Simulation summary

formula	symmetry	case	functional	remark	result
product complex of the gas-phase ligand exchange Ta((CH3)3CN)(N(CH3)2)3 + BCl3 → Ta((CH3)3CN)(N(CH3)2)2Cl + BCl2N(CH3)2	-	singlet	ωB97X-D3(BJ)	-	entropy at 298 K and 1 bar relative to the separated reactants -224.2 J/(mol K); N-B distance (additional bond between the two reactants) 1.59 Å; N-B Mayer bond order (additional bond between the two reactants) 0.83; total Hirshfeld charge on the first reactant's atoms 0.42 e
(-111)-oriented monoclinic HfO2 with a hydroxylated surface holding 2.3 terminal OH, 2.3 bridged OH and 2.3 H2O per square nanometre	-	surface Hf atom (bonded to 6 O and H; 2.0 Å below the adsorbate-free surface's top heavy atom) beside the adsorbed product of the step O-H* + SiH3(NiPr2) → O-SiH3* + HNiPr2, coverage 0.76 per nm²	r2SCAN ΔSCF on r2SCAN+rVV10 geometries	its lab check passed, but had no case like this; the product may have lower forms; less sure for a transition metal in a compound	core-level Hf 4f7/2 binding-energy shift (relative to the substrate's own line) 0.25 eV; initial-state part of the Hf 4f7/2 shift (relative to the substrate's own line) 0.16 eV; final-state (screening) part of the Hf 4f7/2 shift (relative to the substrate's own line) 0.09 eV
InGaZnO4	P2/m	interstitial O next to interstitial O, with its cations ordered, net spin 1 μB at charge +1 and 0 μB at charge 0	DD-r2SCAN + one-dimensional multiphonon theory with HSE06 coupling	one charge is never the lowest (negative U); the pair isn't bound at some charges; one vibration describes it poorly; the carrier changes its orbital on the way; from an extrapolated curve; such values missed their lab check badly, and real capture can be far faster	direct multiphonon capture cross-section at 300 K (hole capture at charge 0) 4.7e-15 cm²
Ta(CH3)3Cl2 adsorbed on Al-terminated Al3Ta(110) precovered with 17.2 H per nm²	-	1.4 nm² cell	r2SCAN+rVV10//rev-vdW-DF2	the same calculation in rev-vdW-DF2 missed its lab check on clean surfaces; the surface itself rearranges; the layer rearranges into a higher form than its reference, and a lower one may exist; the search may have missed a lower arrangement of the layer; may include a further rebuilding of the surface	adsorption energy (negative if bound) -0.92 eV; change in adsorption energy from the clean surface (positive if weaker) -0.35 eV
vanadium disilicide	P6_222	interstitial P (P_i) diffusion, on the way P takes a site of Si and pushes that atom out, in the fastest direction, along [001], under 1 bar each of PH3 and H2, as if the solution stayed dilute and no compound formed	RPBE + harmonic transition-state theory on rescaled r2SCAN geometries and vibrations	not checked against measurements; one saddle of the network is mostly a move of host atoms, with an assumed prefactor; a lower path may have been missed	log10 of the permeability in atoms/(m s) (100 °C) -47.4; log10 of the permeability in atoms/(m s) (400 °C) -16.0; log10 of the permeability in atoms/(m s) (800 °C) -1.4
nitrogen dangling bond with two Si neighbours and one Ga neighbour plus an added H atom, near the interface of Si3N4 grown on the polar faces of Al0.25Ga0.75N	-	1.1 Å into the amorphous Si3N4 from interface 1, the metal face, (0001), of Al0.25Ga0.75N against Si3N4	TASK	one site in one model; shallow levels aren't counted; a lower structure may be missing; the carrier is trapped on other atoms nearby	stable charge with the Fermi level at the VBM of Al0.25Ga0.75N 1 e; stable charge with the Fermi level at the CBM of Al0.25Ga0.75N 0.00 e
a-Ga-Zn-O (cation ratio Ga:Zn = 1:1)	-	O atom (bonded to 1 Ga and 2 Zn; to 2 Ga and 2 Zn without the defect; 3.69 Å from the defect) at interstitial H (charge +1; as a hydroxyl; nearest metals Ga at 2.3 Å, Ga at 2.3 Å, Zn at 2.4 Å, Ga at 2.7 Å and Zn at 3.0 Å)	r²SCAN	such values missed their lab check; a learned potential made the glass; includes a lasting rearrangement of the glass	quadrupole coupling C_Q of ¹⁷O -4.17 MHz; field-gradient asymmetry η 0.55
cobalt disilicide	Fm-3m	rhodium atoms randomly occupying cobalt lattice sites, 2.9 per 100 lattice sites, or 9% of the Co sites	GGA-PBEsol	-	typical distance from Rh to the nearest Rh 3.82 Å; typical distance from Rh to the nearest Co 3.77 Å; typical distance from Rh to the nearest Si 2.41 Å; typical distance from Co to the nearest Co 3.74 Å; typical distance from Co to the nearest Si 2.29 Å; typical distance from Si to the nearest Si 2.61 Å
monoclinic ZrO2	P21/c	Ba on Zr's site, net spin 1 μB at charge +1 and 0 μB at charge 0	HISS	the same atoms are lower as another defect; the host also self-traps holes; such barriers missed their lab check, and real ones can be far lower	classical capture barrier from the configuration-coordinate curves (hole capture at charge 0) 0.01 eV; Marcus capture barrier (hole capture at charge 0) 0.01 eV
aniline adsorbed on GaN(10-10), with one NH2 on each top Ga and one H on each top N	-	coverage 1.01 per nm², intact	r2SCAN+rVV10	-	net Bader charge on the adsorbate -0.03 e; vacuum level shift on adsorption 0.17 eV
gaseous Zn(EtCp)	-	name: (ethylcyclopentadienyl)zinc	binary-encounter-Bethe (BEB) theory on Hartree-Fock orbitals with an ωB97M-V threshold	this method missed its lab check	peak total electron-impact ionization cross section 18.9 Å²
alpha-aluminum(III) oxide	R-3c	P substitutional on O (PO), charge +1, C1 symmetry, atom: the defect's P, with 1 O and 3 Al as neighbours	HSE06 at r2SCAN's lattice	-	single-atom (Einstein) wavenumber (stiffest axis, with all other atoms held) 596 cm-1
Pca2₁ HfO2 with Si on 6.25% and Ti on 6.25% of the cation sites	-	stress-free, one quasi-random Hf28Si2Ti2O64 cell, uniform polarization reversal with oxygen crossing the cation planes, through Pbcm	r2SCAN+rVV10	not checked against measurements; the polar phase is strongly distorted	switching barrier 164.7 meV per formula unit; energy of the reversed state relative to the start, with the dopants left in place 5.5 meV per formula unit; spontaneous polarization (half the charge switched along c) 89.8 μC/cm²
excess hydrogen atom in a-Cu60Zr40	-	in one cell, at the highest saddle of the easiest endless path, with nearby atoms Cu 1.67, Zr 2.07, Zr 2.14, Zr 2.33 Å away, without zero-point energy	RPBE on rescaled r2SCAN geometries	the same calculation in r2SCAN missed its lab check on diffusion barriers; for H in metallic glasses such barriers are mostly above the measured ones; a learned potential made the glass	activation energy of permeation (per atom, from H2 gas) 0.08 eV; activation energy of diffusion 0.76 eV
reaction SiH3SiH2* → SiH3* + SiH2* on Ni-terminated δ-Ni2Si(100) (axes b < a < c) precovered with 13.4 Si per nm²	-	1.05 nm² cell	r2SCAN+rVV10//rev-vdW-DF2	the same calculation in rev-vdW-DF2 missed its lab check on clean surfaces' barriers; the surface itself rearranges; the clean surface was searched harder than the layer; the clean surface's value is doubtful	energy of the transition state less that on the clean surface, both relative to the gas 2.98 eV
an extra He atom in amorphous TiN	-	in one cell, at the most stable site, with nearby atoms N 2.33, N 2.43, Ti 2.43, N 2.47, Ti 2.87, Ti 2.88, Ti 2.89, Ti 3.05 Å away, without zero-point energy	PBEsol on rescaled r2SCAN geometries	not checked against measurements; a learned potential made the glass	solution energy at the most stable site (per atom, from He gas) 0.58 eV
LaF3(0001)	-	ligand transfer F* + Ga(CH3)3 → CH3* + GaF(CH3)2, which hands CH3 to a top La atom (originally bonded to 9 F), 1.33 nm² cell	transition-state theory on rev-vdW-DF2//r2SCAN+rVV10	r2SCAN+rVV10 missed its lab check on barriers; a higher saddle may lie on the way; a lower path may exist; the products lie above the transition state	log10 of the rate of crossing the barrier in s⁻¹ (from the gas at 1 Torr, per free site, 150 °C) -12.2; log10 of the rate of crossing the barrier in s⁻¹ (from the gas at 1 Torr, per free site, 250 °C) -10.0; log10 of the rate of crossing the barrier in s⁻¹ (from the gas at 1 Torr, per free site, 350 °C) -8.5; log10 of the rate constant of crossing the barrier in s⁻¹ (from the adsorbed state, 150 °C) -7.7; log10 of the rate constant of crossing the barrier in s⁻¹ (from the adsorbed state, 250 °C) -3.9; log10 of the rate constant of crossing the barrier in s⁻¹ (from the adsorbed state, 350 °C) -1.4
transition state of the gas-phase oxygen transfer WCp2 + N2O → WOCp2 + N2	-	singlet path	ωB97X-D3(BJ)	spin-contaminated	magnitude of the imaginary frequency 180 cm-1; total Hirshfeld charge on the first reactant's atoms -0.08 e; magnitude of the net spin population on the first reactant's atoms 0.00
pristine Pt(111)	-	C atom (bonded to O and 2 C, and to Pt of the surface) of intact adsorbed acetylacetone (enol), coverage 0.94 per nm²	r2SCAN ΔSCF on r2SCAN+rVV10 geometries	its lab check passed, but had no case like this	core-level C 1s binding energy (from the Fermi level, calibrated to one measured line) 285.31 eV
4H-carborundum	-	O-vacancy pair (O_i–V_Si), on the quasi-cubic site of Si, net spin 1 μB at charge -1 and 0 μB at charge -2, in a metastable form at charge -1	r²SCAN	the same atoms are lower as another defect	mass-weighted displacement ΔQ between the charge states (-1/-2) 0.74 amu^½ Å; largest displacement of an atom between the charge states (-1/-2) 0.09 Å
tungstia	P2_1/c	Er substitutional on W (ErW)	DD-RSH-CAM	this charge state isn't settled	distance from the Er atom to its nearest neighbour, O (charge +1) 2.10 Å; displacement of the Er atom from the lattice site (charge +1) 0.20 Å; distance from the Er atom to its nearest neighbour, O (charge 0) 2.10 Å; displacement of the Er atom from the lattice site (charge 0) 0.40 Å; distance from the Er atom to its nearest neighbour, O (charge -3) 2.11 Å; displacement of the Er atom from the lattice site (charge -3) 0.10 Å
H loss from Si3H8* to give SiH3SiHSiH3* and H* on the Si-terminated (110) facet of Mo3Si already carrying 17.0 O adatoms per nm²	-	1.35 nm² cell	r2SCAN+rVV10//rev-vdW-DF2	the same calculation in rev-vdW-DF2 missed its lab check on clean surfaces' barriers; the surface itself rearranges; the layer rearranges into a lower form than its reference; an adsorbed state may be short-lived; it may split as it lands; the layer has a lower arrangement that the search missed; the saddle has no imaginary mode on a rigid slab; counts from the reactant's rearranged layer; the top may be too high, as its layer is in a higher form than the reactant's; the search may have missed a lower arrangement of the layer; may include a further rebuilding of the surface	activation barrier from the adsorbed reactant 1.36 eV
shorted Hf0.5Zr0.5O2-based FeCAP (Pca21 phase, (111) orientation) with Ir(111) electrodes	-	6 cation planes thick, ordered alloy, fcc Ir strained to fit the film, abrupt single-domain model, polarization counted from cubic fluorite, with 1/2 O removed and 1/2 F added for each outermost cation at its top interface, polarized toward the top interface	LDA on r2SCAN+rVV10 geometries	not checked against measurements	out-of-plane electric field in the film (negative if it opposes the polarization) -0.2 MV/cm
pristine (0001) face of beta-Si3N4	-	band of the rock of CH3 bonded to two Si (mixed with the umbrella of CH3 bonded to two Si; one mode per cell) at the reacting site after the step SiMe3(NMe2) → SiMe3* + NMe2*, 1.5 nm² cell	r2SCAN+rVV10	the product may have lower forms	share of the named motion in the band 71 %